{"formula": "HfO2", "sg": "Pca21", "case": "nearest-neighbor Zr_Hf–Ti_Hf pair, charge -2, spin 1, about C1 symmetry, nucleus: Hf with 7 O at 2.06 to 2.28 Å, 3.51 Å from the atom with the most spin", "xc": "PBEsol on HSE06 geometries", "remark": "hardly checked against measurements for such a metal; the electron may be partly the host's own; the isotropic part lacks core polarization", "isotropic ¹⁷⁷Hf hyperfine coupling a [MHz]": 3.14, "axial ¹⁷⁷Hf hyperfine coupling b (A∥ = a + 2b) [MHz]": 0.14}